Task: estimate the rev-vdW-DF2 result for an ordered monolayer of the aminosilane C16H21NSi (O-H* + R-SiMe2(NMe2) → O-SiMe2R* + HNMe2, R = biphenyl-4-yl) on OH-covered (0001) face of α-Al$_2$O$_3$ bearing 15.3 bridging OH groups per square nanometre (2-molecule cell, 2.04 molecules/nm²).
Answer: avg. no. of bonds to substrate 1 per molecule and average Si–O bond length (molecule–surface) 1.67 Å

Q: What does rev-vdW-DF2 give for an ordered monolayer of the amine C6H7N (R-NH2 → RNH2*, R = phenyl) on bare monoclinic HfO$_2$($\bar{1}$11) substrate (1-molecule cell, 2.29 molecules/nm²)?
A: The avg. no. of bonds to substrate is 1 per molecule and the bond distance between the adsorbate N and the surface Hf is 2.41 Å.

Task: estimate the rev-vdW-DF2 result for an ordered monolayer of the thiol C6HF5S (R-SH → RS* + H*, R = pentafluorophenyl, H* on a surface anion) on bare Cu2O(111) (2.15 molecules per nm², 2 per cell) (remark: a non-stoichiometric surface may be more stable; includes a rearrangement of the surface).
Answer: avg. no. of bonds to substrate 2.5 per molecule and average S–Cu bond length (molecule–surface) 2.39 Å

Task: estimate the rev-vdW-DF2 result for an ordered monolayer of the thiol C6H6S (R-SH → RS* + ½ H2, R = phenyl) on bare W(110) (4.04 molecules per nm², 2 per cell).
Answer: avg. no. of bonds to substrate 3 per molecule and average S–W bond length (molecule–surface) 2.45 Å

Q: What does rev-vdW-DF2 give for an ordered monolayer of the aminosilane C16H21NSi (O-H* + R-SiMe2(NMe2) → O-SiMe2R* + HNMe2, R = biphenyl-4-yl) on OH-terminated α-cristobalite SiO$_2$(101) (single silanols, 4.9 nm⁻²) (2-molecule cell, 2.45 molecules/nm²)?
A: The avg. no. of bonds to substrate is 1 per molecule and the average Si–O bond length (molecule–surface) is 1.69 Å.

Q: What does rev-vdW-DF2 give for an ordered monolayer of the phosphonic acid C2H7O3P (R-PO(OH)2 → RPO3H* + H*, R = ethyl, H* on a surface anion) on pristine anatase TiO$_2$(101) (2-molecule cell, 5.17 molecules/nm²) (remark: protons moved, so the layer isn't quite the equation's product)?
A: The avg. no. of bonds to substrate is 1 per molecule and the average O–Ti bond length (molecule–surface) is 2.05 Å.

Q: What does rev-vdW-DF2 give for an ordered monolayer of the thiol C7H8S (R-SH → RS* + ½ H2, R = benzyl) on bare Ru(0001) substrate (2-molecule cell, 3.97 molecules/nm²)?
A: The avg. no. of bonds to substrate is 3 per molecule and the average S–Ru bond length (molecule–surface) is 2.33 Å.

Task: estimate the rev-vdW-DF2 result for an ordered monolayer of the thiol C2H6S (R-SH → RS* + H*, R = ethyl, H* on a surface anion) on bare monoclinic WO3(001) (1.84 molecules per nm², 1 per cell) (remark: protons moved, so the layer isn't quite the equation's product).
Answer: avg. no. of bonds to substrate 1 per molecule and bond distance between the adsorbate S and the surface W 2.80 Å

Task: estimate the rev-vdW-DF2 result for an ordered monolayer of the phosphonic acid C12H11O3P (R-PO(OH)2 → RPO3H* + ½ H2, R = biphenyl-4-yl) on bare Mo(110) (4.77 molecules per nm², 2 per cell).
Answer: avg. no. of bonds to substrate 3 per molecule and average O–Mo bond length (molecule–surface) 2.25 Å

Q: What does rev-vdW-DF2 give for an ordered monolayer of the thiol C2H6S (R-SH → RS* + ½ H2, R = ethyl) on unfunctionalized TiN(100) (2-molecule cell, 3.2 molecules/nm²)?
A: The avg. no. of bonds to substrate is 2 per molecule and the average S–Ti bond length (molecule–surface) is 2.64 Å.

Q: What does rev-vdW-DF2 give for an ordered monolayer of the carboxylic acid C3H6O2 (R-COOH → RCOO* + ½ H2, R = ethyl) on bare Cu(100) substrate (1-molecule cell, 3.94 molecules/nm²)?
A: The avg. no. of bonds to substrate is 3 per molecule and the average O–Cu bond length (molecule–surface) is 2.08 Å.

Task: estimate the rev-vdW-DF2 result for an ordered monolayer of the alkene C4H8 (Ge-H* + R-CH=CH2 → Ge-CH2CH2R*, R = ethyl) on dimerized Ge(100)-(2×1) with each dimer atom's dangling bond saturated by one H (1-molecule cell, 3.13 molecules/nm²).
Answer: avg. no. of bonds to substrate 1 per molecule and bond distance between the adsorbate C and the surface Ge 2.00 Å

Task: estimate the rev-vdW-DF2 result for an ordered monolayer of the thiol C12H10S (R-SH → RS* + ½ H2, R = biphenyl-4-yl) on bare Pt(111) substrate (2-molecule cell, 5 molecules/nm²).
Answer: avg. no. of bonds to substrate 3 per molecule and average S–Pt bond length (molecule–surface) 2.46 Å

Task: estimate the rev-vdW-DF2 result for an ordered monolayer of the carboxylic acid C3H6O2 (R-COOH → RCOO* + ½ H2, R = ethyl) on bare Co(0001) substrate (1-molecule cell, 3.81 molecules/nm²).
Answer: avg. no. of bonds to substrate 2 per molecule and average O–Co bond length (molecule–surface) 1.97 Å

Q: What does rev-vdW-DF2 give for an ordered monolayer of the carboxylic acid C7H6O2 (R-COOH → RCOO* + H*, R = phenyl, H* on a surface anion) on bare monoclinic ZrO$_2$($\bar{1}$11) substrate (2-molecule cell, 4.51 molecules/nm²)?
A: The avg. no. of bonds to substrate is 1.5 per molecule and the average O–Zr bond length (molecule–surface) is 2.21 Å.

Task: estimate the rev-vdW-DF2 result for an ordered monolayer of the phosphonic acid C6H7O3P (R-PO(OH)2 → RPO3H* + ½ H2, R = phenyl) on bare Au(111) (3.92 molecules per nm², 2 per cell) (remark: without the herringbone reconstruction).
Answer: avg. no. of bonds to substrate 2 per molecule and average O–Au bond length (molecule–surface) 2.29 Å